We ran PBEsol on the (001) surface of CsI4 (P21/c) (20.4 Å film) and found that its computed direct band gap is 1.777 eV. We ran LDA on the (11-20) surface of Ca4N2ClI (R-3m) (5.5 Å film) and found that its computed direct band gap is 0.641 eV. We ran HSEsol on a (101)-oriented surface of Ag2TeI4 (I4/m) (t_film = 11.0 Å) and found that its computed direct band gap is 2.476 eV. We ran PBEsol on a (11-20)-oriented surface of LiBaInCl6 (P312) (t_film = 13.1 Å) and found that its computed direct band gap is 2.985 eV.